We ran DFT-r2SCAN on rhombohedral Co2Ge2STe3 (R3m) (cell parameters taken from Sn2Ge2STe3) (remark: without LO-TO splitting) and found that its maximum zone-center phonon frequency (no LO-TO splitting) is 196 cm⁻¹. We ran PET-OMat-S (machine-learned potential) on CrCoGe (P63/mmc) (remark: without LO-TO splitting) and found that its maximum zone-center phonon frequency (no LO-TO splitting) is 289 cm⁻¹.